Calculations on the gas-phase dissociative ionization e⁻ + InH2(SMe) → InH(SMe) + H⁺ + 2 e⁻ with B2GP-PLYP-D3(BJ)//ωB97X-D3(BJ) (remark: not checked against measurements) yield a thermochemical threshold at 0 K of 16.45 eV.